compound & space group & case & method & result \\
\hline
Sc$_2$AlNbO$_7$(010) slab & No. 8 & film thickness 4.4 Å & DFT (PBEsol) & calculated E$_{gap}$ 3.37 eV \\
Bi2Sb2S3Te3 & Pm & - & r2SCAN+D3(BJ) & formation energy -0.27 eV per atom \\